First-principles data

Formula & Space group & Theory & Result \\
\hline
rubidium samarium dysprosium sulfide (Rb$_{3}$SmDy$_{2}$S$_{6}$) & C2/m, no. 12 & r²SCAN+rVV10 & mean Bader basin volume (Rb) 27.2 Å³; mean Bader basin volume (Sm) 17.9 Å³; mean Bader basin volume (Dy) 15.9 Å³; mean Bader basin volume (S) 32.7 Å³ \\
C8H7ClO3 & P21 & r²SCAN+rVV10 & mean Bader basin volume (C) 9.6 Å³; mean Bader basin volume (H) 5.1 Å³; mean Bader basin volume (O) 16.9 Å³; mean Bader basin volume (Cl) 29.7 Å³ \\
Nb2Rh3In2 & R-3m & r²SCAN & mean Bader basin volume (Nb) 14.1 Å³; mean Bader basin volume (Rh) 19.1 Å³; mean Bader basin volume (In) 20.5 Å³ \\
Zr2CoH5 & P4/ncc & r²SCAN & mean Bader basin volume (Zr) 13.5 Å³; mean Bader basin volume (Co) 12.9 Å³; mean Bader basin volume (H) 5.4 Å³ \\
gamma-trisilicon tetranitride & Fd$\bar{3}$m, no. 227 & r²SCAN & mean Bader basin volume (Si) 3.0 Å³; mean Bader basin volume (N) 12.2 Å³ \\
InNpI6 & C2 & r²SCAN+rVV10 & mean Bader basin volume (In) 17.8 Å³; mean Bader basin volume (Np) 23.2 Å³; mean Bader basin volume (I) 49.1 Å³ \\
Ti-V-Al compound Ti$_{4}$VAl$_{3}$ & Pmma, no. 51 & r²SCAN & mean Bader basin volume (Ti) 13.2 Å³; mean Bader basin volume (V) 17.3 Å³; mean Bader basin volume (Al) 19.8 Å³ \\
LaTa(PO4)2(SO4) & Cc & r²SCAN & mean Bader basin volume (La) 20.2 Å³; mean Bader basin volume (Ta) 9.2 Å³; mean Bader basin volume (P) 2.8 Å³; mean Bader basin volume (S) 3.4 Å³; mean Bader basin volume (O) 16.8 Å³ \\
Mg-Ag-Ga compound MgAgGa & P$\bar{6}$m2, no. 187 & r²SCAN & mean Bader basin volume (Mg) 6.4 Å³; mean Bader basin volume (Ag) 24.9 Å³; mean Bader basin volume (Ga) 22.8 Å³ \\
boron nitride (BN) & Fmm2, no. 42 & r²SCAN+rVV10 & mean Bader basin volume (B) 1.9 Å³; mean Bader basin volume (N) 15.9 Å³ \\
Gd$_{3}$Al$_{4}$CmO$_{12}$ & Pm, no. 6 & r²SCAN & mean Bader basin volume (Gd) 13.5 Å³; mean Bader basin volume (Al) 3.1 Å³; mean Bader basin volume (Cm) 15.4 Å³; mean Bader basin volume (O) 11.7 Å³ \\
cubic manganese hexafluorozirconate & - & r²SCAN+U & mean Bader basin volume (Mn) 10.0 Å³; mean Bader basin volume (Zr) 9.9 Å³; mean Bader basin volume (F) 17.0 Å³ \\